DFT results

According to RPBE on r2SCAN geometries, a Cu-for-Zr substitution in ZrSi2 [Cmcm, No. 63] (chemical-potential range limited by precipitation of the pure elements or by vacancies forming spontaneously, without other compounds as competing phases) (remark: not checked against measurements) has a solution energy of Cu under Zr-rich conditions, relative to bulk Cu of 3.20 eV and a solution energy of Cu under Si-rich conditions, relative to bulk Cu of 1.55 eV. At the r2SCAN ΔSCF on r2SCAN+rVV10 geometries level, a surface Ti atom (bonded to 3 N, and to 2 F of the adsorbate; 1.0 Å above the adsorbate-free surface's top heavy atom) beside reacted ClF3 (split into ClF2 (on Ti) and F (on Ti)) on (111) face of TiN with NH filling all positions of the missing next nitrogen layer (areal coverage of 1.08 per square nanometer) (remark: its lab check passed, but had no case like this; an idealized termination; its calibration, in a metal, may not carry over; other products may be lower) shows a binding energy of the Ti 2p3/2 photoemission line (zero at the Fermi level, calibrated using one measured line) of 456.17 eV. According to HSE06, a C-for-O substitution neighboring a La-for-Zr substitution in ordered Hf0.5Zr0.5O2 [Pc, No. 7] (polar orthorhombic phase, Hf and Zr in alternate (001) planes, charge 0, spin 1/2, on the O site with 1 Hf and 2 Zr at a mean 2.11 Å, about C1 symmetry, nucleus: Zr with 7 O at 2.00 to 2.45 Å and 1 C at 2.18 Å, 2.18 Å from the atom with the most spin) (remark: the isotropic part lacks core polarization) has a ⁹¹Zr dipolar hyperfine term T (A∥ = a_iso + 2T) of -4.19 MHz. At the HSE06 on r2SCAN geometries level, a Zn atom (bonded to 4 O; 3.65 Å from the defect) at interstitial H (charge -1; as H on metal; nearest metals Zn at 1.7 Å, Zn at 1.8 Å, Zn at 1.9 Å, Zn at 2.4 Å and Ga at 3.1 Å) in amorphous InGaZnO_x (In/Ga/Zn molar ratio 1/3/6) (remark: such values missed their lab check; a learned potential made the glass; usually not the lowest form at this charge; includes a lasting rearrangement of the glass) shows a QCC C_Q for Zn-67 of 34.8 MHz.